| Compound | Symmetry | Case | Functional | Work function [eV] |
|---|---|---|---|---|
| Hf2GaN | P63/mmc | (10-10)-oriented surface, film thickness 5.5 Å | HSE12 | 4.21 |
| PdNi2P | - | thin (010)-oriented layer, film thickness ~8 Å, plane indexed on the ordered lattice, Pt replacing the outermost Pd atoms | OFR2 | 5.07 |